DFT results

Crystal  Space group  Method  Result
TaHfVN3  P-6  SevenNet-0 (machine-learned potential)  shear modulus (Hill average) 54.84 GPa; Young's modulus (Hill average) 153.2 GPa; elastic constant C11 280.4 GPa; elastic constant C12 198.4 GPa; elastic constant C13 204.2 GPa; elastic constant C33 538.0 GPa
HfZrO4  I41/a  PBEsol  shear modulus (Hill average) 76.13 GPa; Young's modulus (Hill average) 202.5 GPa; highest zone-centre vibration of the computed cell 699.7 cm⁻¹; energy of mixing from HfO2 and ZrO2 in the P42/nmc structure 0.761 meV/atom; Poisson's ratio (Hill average) 0.330; longitudinal speed of sound in a polycrystal 5.960 km/s
CaRuPtSi$_2$  No. 119  MACE-MPA-0 (machine-learned potential)  shear modulus (Hill average) 57.31 GPa; Young's modulus (Hill average) 148.7 GPa; elastic constant C11 202.1 GPa; elastic constant C12 84.33 GPa; elastic constant C13 86.53 GPa; elastic constant C33 184.5 GPa
TaMo$_5$Rh$_2$  No. 115  PBEsol  shear modulus (Hill average) 105.7 GPa; Young's modulus (Hill average) 280.9 GPa; elastic constant C11 513.7 GPa; elastic constant C12 163.0 GPa; elastic constant C13 159.1 GPa; elastic constant C33 477.7 GPa